interstitial H in amorphous In-Si-Zn-O with an In:Si:Zn atomic ratio of 3:1:2, 145-atom cell, configuration 4, Fermi energy at the conduction band edge, ½H2 reference by HSE06 (remark: a learned potential made the glass; the activation energy is too high, to judge by measurements on In-Ga-Zn oxides) -> formation plus migration energy for long-range diffusion, from the lowest-energy site, charge state +1 0.24 eV
interstitial H in amorphous In-Ga oxide (In:Ga = 1:5), 180-atom sample no. 3, Fermi level at the conduction band minimum, against ½H2 by HISS (remark: a learned potential made the glass; the activation energy is too high, to judge by measurements) -> formation plus migration energy for long-range diffusion, from the lowest-energy site, charge state +1 0.94 eV
interstitial H in amorphous Sn-Zn oxide (Sn:Zn = 1:2), 154-atom sample no. 5, Fermi level at the conduction band minimum, against ½H2 by HSE06 (remark: a learned potential made the glass; the activation energy is too high, to judge by measurements on In-Ga-Zn oxides) -> formation plus migration energy for long-range diffusion, from the lowest-energy site, charge state +1 0.17 eV
a-In2O3:H_i, averaged over samples, EF at the CBM, relative to ½H2 by HISS (remark: a learned potential made the glass; the activation energy is too high, to judge by measurements) -> formation plus migration energy for long-range diffusion, from the lowest-energy site, charge state +1 0.03 eV
interstitial H in amorphous In-Ga-Zn-O with an In:Ga:Zn atomic ratio of 2:1:1, 171-atom cell, configuration 7, Fermi energy at the conduction band edge, ½H2 reference by HSE06 (relaxed in HSE06) (remark: a learned potential made the glass; the activation energy is too high, to judge by measurements) -> formation plus migration energy for long-range diffusion, from the lowest-energy site, charge state +1 0.02 eV
interstitial H in non-crystalline In-Zn oxide of metal ratio In:Zn = 5:1, 174-atom cell, configuration 4, Fermi energy at the conduction band edge, ½H2 reference by r2SCAN (remark: a learned potential made the glass; the activation energy is too high, to judge by measurements) -> formation plus migration energy for long-range diffusion, from the lowest-energy site, charge state +1 -0.48 eV
interstitial hydrogen in low-density amorphous InGaZnO4 (5.24 g/cm³), 168-atom cell, configuration 8, Fermi energy at the conduction band edge, ½H2 reference by HSE06 (relaxed in HSE06) (remark: a learned potential made the glass; the activation energy is too high, to judge by measurements) -> formation plus migration energy for long-range diffusion, from the lowest-energy site, charge state +1 0.33 eV
interstitial H in non-crystalline In-Sn oxide of metal ratio In:Sn = 5:1, 155-atom cell, configuration 3, Fermi energy at the conduction band edge, ½H2 reference by HSE06 (relaxed in HSE06) (remark: a learned potential made the glass; the activation energy is too high, to judge by measurements on In-Ga-Zn oxides) -> formation plus migration energy for long-range diffusion, from the lowest-energy site, charge state +1 -0.29 eV
interstitial H in amorphous In-Ga-Sn oxide (In:Ga:Sn = 4:1:1), 155-atom sample no. 2, Fermi level at the conduction band minimum, against ½H2 by DD-PBE0 (remark: a learned potential made the glass; the activation energy is too high, to judge by measurements on In-Ga-Zn oxides) -> formation plus migration energy for long-range diffusion, from the lowest-energy site, charge state +1 0.10 eV
interstitial H in amorphous In-Ga-Zn-O with an In:Ga:Zn atomic ratio of 1:1:2, 162-atom cell, configuration 4, Fermi energy at the conduction band edge, ½H2 reference by r2SCAN (remark: a learned potential made the glass; the activation energy is too high, to judge by measurements) -> formation plus migration energy for long-range diffusion, from the lowest-energy site, charge state +1 -0.06 eV
interstitial H in amorphous In-Hf-Zn-O with an In:Hf:Zn atomic ratio of 3:1:2, 145-atom cell, configuration 4, Fermi energy at the conduction band edge, ½H2 reference by DD-PBE0 (remark: a learned potential made the glass; the activation energy is too high, to judge by measurements on In-Ga-Zn oxides) -> formation plus migration energy for long-range diffusion, from the lowest-energy site, charge state +1 0.80 eV
interstitial H in amorphous In-Ga-Zn-O with an In:Ga:Zn atomic ratio of 1:2:1, 171-atom cell, configuration 3, Fermi energy at the conduction band edge, ½H2 reference by DD-PBE0 (remark: a learned potential made the glass; the activation energy is too high, to judge by measurements) -> formation plus migration energy for long-range diffusion, from the lowest-energy site, charge state +1 0.94 eV
interstitial H in amorphous In-Ga-Zn-O with an In:Ga:Zn atomic ratio of 5:1:3, 168-atom cell, configuration 6, Fermi energy at the conduction band edge, ½H2 reference by r2SCAN (remark: a learned potential made the glass; the activation energy is too high, to judge by measurements) -> formation plus migration energy for long-range diffusion, from the lowest-energy site, charge state +1 -0.20 eV
interstitial H in amorphous In-Ga-Zn-O with an In:Ga:Zn atomic ratio of 2:2:1, averaged over samples, EF at the CBM, relative to ½H2 by HSE06 (relaxed in HSE06) (remark: a learned potential made the glass; the activation energy is too high, to judge by measurements) -> formation plus migration energy for long-range diffusion, from the lowest-energy site, charge state +1 0.25 eV
interstitial H in amorphous In-Ga-Zn-O with an In:Ga:Zn atomic ratio of 4:2:3, 168-atom cell, configuration 2, Fermi energy at the conduction band edge, ½H2 reference by HISS (remark: a learned potential made the glass; the activation energy is too high, to judge by measurements) -> formation plus migration energy for long-range diffusion, from the lowest-energy site, charge state +1 0.48 eV
a-SnO2:H_i, 156-atom cell, configuration 6, Fermi energy at the conduction band edge, ½H2 reference by DD-PBE0 (remark: a learned potential made the glass; the activation energy is too high, to judge by measurements on In-Ga-Zn oxides) -> formation plus migration energy for long-range diffusion, from the lowest-energy site, charge state +1 -0.20 eV